{"compound": "USOCl2", "space_group": "R3m", "method": "MS2", "remark": "doubtful", "effective mass of electrons [m_0]": 6.63}
{"compound": "monoclinic Hf1 N8 Sc3 Ti4", "space_group": "C2/m", "method": "r2SCAN", "enthalpy of formation [eV/atom]": -2.1}